Within hybrid DFT (HSE06), SnSr7N6 in No. 60 is found to have a calculated minimum vertical gap between the valence and conduction bands of 1.99 eV, a bandgap calculated with spin–orbit coupling (SOC) of 1.95 eV and a calculated direct gap E_g,dir with spin-orbit coupling included of 1.99 eV.
Within hybrid DFT (HSE06), NpPb2RbCl8 in No. 47 is found to have a calculated minimum vertical gap between the valence and conduction bands of 3.21 eV.